DFT results

Crystal	Case	Functional	Remark	¹¹⁵In NQCC (C_Q) [MHz]
amorphous indium gallium zinc oxide with an atomic ratio of In:Ga:Zn = 3:2:1	In atom (bonded to 5 O at 2.10 to 2.17 Å), defect-free, quenched sample 4	LAK on r²SCAN geometries	such values missed their lab check, which had only other elements; a learned potential made the glass	246